DFT results

LDA run on alpha-ZrNI in Pmmn, No. 59 finished: computed smallest valence-to-conduction band gap at the same k-point = 1.103 eV